Calculated properties

crystal; system; method; E_strain [meV per atom]; mean normal membrane stress (tension positive) [N/m]
CaCl2; sheet, -1.2% biaxial strain in its plane; r2SCAN; 1.946; -0.408